Calculations on Ba₄PdTe₅ (Immm, No. 71) with r2SCAN+rVV10 yield a total magnetic moment per atom of 0.00 μB per atom.

With DFT (PBE), we obtain for the O-bridged dimer HO-Si-O-Si-H a strain and steric energy of -0.09 eV per dimer.

Calculations on the oxygen-bridged dimer HO–Si(O)–O–Si–H on a surface strained by +0.5% with DFT (PBE) yield a strain and steric energy of 0.45 eV per dimer and an electron removal energy of 5.36 eV.

With DFT (r2SCAN), we obtain for KAlF₄ (P4/mbm, No. 127) a density ρ of 3.03 g cm⁻³, a decomposition energy ΔE_d (compound minus competing phases) of -11 meV/atom and an atomization energy per atom of 4.97 eV/atom.

With our DFT code (PBEsol), we obtain for Si: silicon with 3 Si added, in charge state +2, structure 631fce an energy change from the start of -0.52 eV.

Calculations on HF with added CF₃CO₂H (20000 Pa, 120 °C) with PySCF (B3LYP, small basis) (remark: the pressure is the additive's, beside 1,000 Pa of HF) yield a helper saddle energy (nitride) of -0.44 eV, a ratio of additive-assisted to total nitride etch rate of 1, a transition state energy on oxide with the additive of 0.11 eV, a log₁₀ of the etch rate R_nitride in nm·min⁻¹ of 0.42 and a decimal logarithm of the selectivity in favour of nitride of 6.67.

Calculations on PbTi2SnO6 (R-3) with hybrid DFT (HSE06) yield a theoretical direct gap E_g^dir of 2.49 eV.

With VASP (PBEsol with hybrid band edges), we obtain for SnSe, doped with 10^19.6 cm⁻³ Na, grown at 495 °C with anion share 0.5 a log₁₀(p/cm⁻³) of 19.60, a log₁₀(compensating charge density/cm⁻³) of 17.06 and a chemical-potential supersaturation of -0.0674 eV.

With DFT (r2SCAN), we obtain for TlCu5Se3 (P42/mnm) a density ρ of 7.74 g cm⁻³, a decomposition energy ΔE_d (compound minus competing phases) of 33 meV/atom and an atomization energy per atom of 3.43 eV/atom.

With our DFT code (r2SCAN), we obtain for the MoC/HfO₂/SiO₂ interface model with HfO₂ and SiO₂ thicknesses of 1.2 and 0.4 nm, 2 Al in its cap plane and 1 N in its oxygen plane a threshold voltage of 0.146 V, a Q_ch/q of 13.5 10¹²/cm² and a WF_eff of 4.33 eV.

Calculations on GaP doped to 10^16.97 cm⁻³ with zinc, grown at 800 °C in 10^−1 bar of hydrogen with the anion chemical potential a fraction 0.75 of the way from the anion-poor to the anion-rich limit, and subsequently annealed at 475 °C with HSE (33% exact exchange) defect and phase energies in mass action yield a chemical-potential supersaturation of -0.769 eV.

With DFT (r2SCAN), we obtain for ZrNiAl-type GdPdAl a density ρ of 7.97 g cm⁻³, a decomposition energy ΔE_d (compound minus competing phases) of 8 meV/atom, an atomization energy per atom of 4.76 eV/atom and a D(E_F) of 0.55 per eV per atom.

With r2SCAN+rVV10, we obtain for the (101) surface of LaYTe₃ (Pnma, No. 62) an E_vac − E_VBM of 5.56 eV.

Calculations on BaYCuTe₃ (Cmcm, No. 63) with r2SCAN+rVV10 yield a ΔE_f of -1.48 eV/atom.

Calculations on BaV₂O₆ (P3̄1m, No. 162) with r2SCAN+rVV10 yield a total magnetic moment per atom of 0.00 μB per atom.

With DFT (r2SCAN), we obtain for K₃ZnH₅ (I4/mcm, No. 140) a total magnetic moment per atom of 0.00 μB per atom.